Simulation summary

[DFT (PBE)] tetragonal MoB2O6 (space group I4_1): mass density = 1.41 g/cm³, energy relative to competing phases = 58 meV per atom, atomization energy per atom = 6.29 eV per atom
[DFT (r2SCAN)] orthorhombic Li2RbBr3 (space group Cmc2_1): mass density = 2.99 g/cm³, energy relative to competing phases = 19 meV per atom, atomization energy per atom = 3.13 eV per atom
[DFT (r2SCAN)] orthorhombic SnNi2Y6 (space group Immm): mass density = 5.50 g/cm³, energy relative to competing phases = 35 meV per atom, atomization energy per atom = 4.55 eV per atom, electronic density of states at the Fermi level N(E_F) = 0.76 per eV per atom
[r2SCAN+rVV10] NaOH·H2O (space group P2): mass density = 1.85 g/cm³, energy relative to competing phases = 60 meV per atom, atomization energy per atom = 3.55 eV per atom; vs experimental value: NaOH(H2O) (Pbca): density = 1710 kg/m³
[DFT (r2SCAN)] rhombohedral AlMn4Mo3 (space group R-3m): mass density = 7.72 g/cm³, energy relative to competing phases = 155 meV per atom, atomization energy per atom = 4.15 eV per atom, electronic density of states at the Fermi level N(E_F) = 0.71 per eV per atom
[DFT (r2SCAN)] K2GeF6 (space group P-3m1): mass density = 3.50 g/cm³, energy relative to competing phases = -67 meV per atom, atomization energy per atom = 4.21 eV per atom; vs experimental value: density = 3.32 g/cm³
[DFT (r2SCAN)] tetragonal ScSmSb (space group I4/mmm): mass density = 6.43 g/cm³, energy relative to competing phases = 13 meV per atom, electronic density of states at the Fermi level N(E_F) = 0.94 per eV per atom
[r2SCAN+rVV10] Li2SeO4·H2O (space group P21): mass density = 2.67 g/cm³, energy relative to competing phases = 1 meV per atom, atomization energy per atom = 3.91 eV per atom; vs experimental value: density = 2.56 g/cm³ (298 K)
[r2SCAN+rVV10] tetragonal BiCsTe4 (space group P4/nbm): mass density = 6.15 g/cm³, atomization energy per atom = 2.68 eV per atom, electronic density of states at the Fermi level N(E_F) = 0.10 per eV per atom
[DFT (r2SCAN)] CrB-type AlZr (space group Cmcm): mass density = 5.00 g/cm³, energy relative to competing phases = 21 meV per atom, atomization energy per atom = 5.16 eV per atom, electronic density of states at the Fermi level N(E_F) = 0.58 per eV per atom; vs experimental value: density = 5.022 g/cm³ (X-ray density)
[DFT (r2SCAN)] RbCuPd2S4 (space group C2/m): mass density = 4.04 g/cm³, energy relative to competing phases = 49 meV per atom, atomization energy per atom = 3.66 eV per atom
[DFT (PBEsol)] full-Heusler Rh2MnHf: mass density = 11.99 g/cm³, electronic density of states at the Fermi level N(E_F) = 0.28 per eV per atom
[r2SCAN+rVV10] tetragonal Cd3Tl2Se4 (space group P4_2/mcm): mass density = 6.93 g/cm³, atomization energy per atom = 2.71 eV per atom
[DFT (PBE)] Cs6SnI2 (space group P4/mnc): mass density = 2.57 g/cm³, energy relative to competing phases = 165 meV per atom, atomization energy per atom = 1.73 eV per atom, electronic density of states at the Fermi level N(E_F) = 0.38 per eV per atom
[DFT (r2SCAN)] cubic ordered Hf0.5Ti0.5Ni (space group Fm-3m): mass density = 9.77 g/cm³, atomization energy per atom = 5.43 eV per atom, electronic density of states at the Fermi level N(E_F) = 1.06 per eV per atom
[r2SCAN+rVV10] orthorhombic SOF4 (space group Imm2): mass density = 2.59 g/cm³, atomization energy per atom = 3.26 eV per atom